Simulation summary

An atomically thin sheet of SnGeBr$_{2}$I$_{2}$ (space group P2/m) (thickness of 2 layers) was studied in HSE06@PBE, where its theoretical band gap equals 2.38 eV.

Within revPBE, Pb substituting for Cr in NaLiCr2O4 (space group P-1) (1 in 8) is found to have a theoretical widest gap near the Fermi level of 0.469 eV and a theoretical gap between filled and empty levels of 0.300 eV.

Sr$_{5}$CaSnGeO$_{2}$ (space group Amm2) was studied in DFT (r2SCAN) (remark: doubtful: it includes the strain energy of another functional's geometry), where its formation energy equals -1.66 eV/atom.

Within revTPSS, a Sb$_{Se}$ center in a sheet of In$_{2}$SeS (25% Sb-doped) (remark: doubtful) is found to have a work function of 5.34 eV.